Simulation summary

r2SCAN run on amorphous InGaZnO4, O atom (bonded to 1 In, 1 Ga and 1 Zn; 2.93 Å from the defect) at an O vacancy (charge +2; the missing O was bonded to 2 In, 1 Ga and 1 Zn; nearest metals Zn at 2.5 Å, In at 2.5 Å, Ga at 2.7 Å, In at 2.8 Å and Zn at 3.1 Å) (remark: such values missed their lab check; a learned potential made the glass) finished: quadrupole coupling C_Q of ¹⁷O = 5.87 MHz, field-gradient asymmetry η = 0.43